Computed values

bare MgO(100), surface O atom (bonded to 4 Mg, and to Si of the adsorbate; 0.6 Å above the adsorbate-free surface's top heavy atom) beside intact adsorbed Si2Cl6, coverage 0.71 per nm² by r²SCAN ΔSCF on r²SCAN+rVV10 geometries (remark: its lab check passed, but had no case like this; a bond of the surface opens) → O 1s core-level binding energy (CLBE, from the surface's pre-adsorption vacuum level, aligned to one measured peak) 535.97 eV, O 1s CLS relative to the substrate component 2.10 eV, initial-state component of the O 1s binding energy shift with respect to the substrate line 2.26 eV, O 1s XPS shift due to final-state effects, measured from the substrate's own peak -0.16 eV
amorphous Al2O3 with 7.2 F per nm², surface O atom (bonded to 2 Al, and to B of the adsorbate; 0.3 Å below the adsorbate-free surface's top heavy atom) beside intact adsorbed BCl3, coverage 0.90 per nm² by r²SCAN ΔSCF on r²SCAN+rVV10 geometries (remark: its lab check passed, but had no case like this; one small patch, and a learned potential made the glass; the surface is metastable, as it has a lower form; partly dissociated, with a bond stretched by over 18%; at best metastable, as a reacted form is lower; a bond of the surface opens) → O 1s core-level binding energy (CLBE, from the surface's pre-adsorption vacuum level, aligned to one measured peak) 538.30 eV, O 1s CLS relative to the substrate component 0.58 eV, initial-state component of the O 1s binding energy shift with respect to the substrate line 0.11 eV, O 1s XPS shift due to final-state effects, measured from the substrate's own peak 0.47 eV
amorphous SiO2 with 2.1 OSiMe3 and 2.1 OH per nm², surface O atom (bonded to H and Si; donating an H bond to O; 3.2 Å below the surface's top heavy atom; one of 2 alike) by PBEsol ΔSCF on r²SCAN+rVV10 geometries (remark: its lab check passed, but had no case like this; one small patch, and a learned potential made the glass; the surface is metastable, as it has a lower form) → O 1s binding energy (referenced to the vacuum level, calibrated to one measured line) 537.04 eV, O 1s CLS relative to the substrate component -0.51 eV
Mo(110), with half a layer of O in threefold hollows (2×1), surface O atom (bonded to 3 Mo, and to Si of the adsorbate; 0.3 Å above the adsorbate-free surface's top heavy atom) beside reacted SiH2Cl2 (split into ClH2Si (on O) and Cl (on Mo)), coverage 0.89 per nm² by RPBE ΔSCF on r²SCAN+rVV10 geometries (remark: its lab check passed, but had no case like this; other products may be lower) → O 1s core-level binding energy (CLBE, Fermi-level reference, aligned to one measured peak) 531.79 eV
a-HfO2 (6.7 OH/nm²), O atom (bonded to C and Si, and to Hf of the surface) of intact adsorbed SiMe3(OEt), surface concentration Γ = 0.84 nm⁻² by r²SCAN ΔSCF on r²SCAN+rVV10 geometries (remark: its lab check passed, but had no case like this; one small patch, and a learned potential made the glass) → O 1s core-level binding energy (CLBE, from the surface's pre-adsorption vacuum level, aligned to one measured peak) 537.10 eV, O 1s CLS relative to the substrate component 2.76 eV, initial-state component of the O 1s binding energy shift with respect to the substrate line 1.75 eV, O 1s XPS shift due to final-state effects, measured from the substrate's own peak 1.01 eV
Ru(0001) with a quarter monolayer of atomic oxygen adsorbed at hcp hollows in a (2×2) arrangement, O atom (bonded to C, and to Ru of the surface) of intact adsorbed MeCHO, surface concentration Γ = 0.99 nm⁻² by PBEsol ΔSCF on r²SCAN+rVV10 geometries → O 1s core-level binding energy (CLBE, Fermi-level reference, aligned to one measured peak) 532.11 eV
AlN(0001) surface with 3/4 of the topmost Al atoms terminated by NH2 and the remaining 1/4 by NH3, O atom (in C5HF6O2, which has no bond to the surface; bonded to C; accepting an H bond from N; one of 2 alike) of reacted hexafluoroacetylacetone (enol) (split into C5HF6O2 (with no bond to the surface) and H (on N)), surface concentration Γ = 1.00 nm⁻² by HSE06 ΔSCF on r²SCAN+rVV10 geometries (remark: its lab check passed, but had no case like this; the slab has an unscreened polarization field; the slab's own field lowers the top's lines by roughly 0.55 eV against the substrate's; other products may be lower) → O 1s core-level binding energy (CLBE, from the surface's pre-adsorption vacuum level, aligned to one measured peak) 534.88 eV
clean monoclinic ZrO2(-111) slab, surface O atom (bonded to 3 Zr, and to Hf of the adsorbate; 0.5 Å below the adsorbate-free surface's top heavy atom) beside the adsorbed product of the step Hf(NEtMe)4 → Hf(NEtMe)3* + NEtMe*, surface concentration Γ = 0.75 nm⁻² by r²SCAN ΔSCF on r²SCAN+rVV10 geometries (remark: its lab check passed, but had no case like this; the product may have lower forms) → O 1s core-level binding energy (CLBE, from the surface's pre-adsorption vacuum level, aligned to one measured peak) 535.00 eV, O 1s CLS relative to the substrate component -0.15 eV, initial-state component of the O 1s binding energy shift with respect to the substrate line -0.06 eV, O 1s XPS shift due to final-state effects, measured from the substrate's own peak -0.09 eV